Simulation summary

Tl2ClI (Amm2), 2D sheet, 3L by HSE06@PBE → computed Eg^dir 1.991 eV
ScGaN2(11-20) (P3m1), 5.0 Å thick film by r²SCAN → computed Eg^dir 1.930 eV